crystal  symmetry  method  calculated minimum direct band gap [eV]
CuCoMnF6  P1  r2SCAN+U  1.03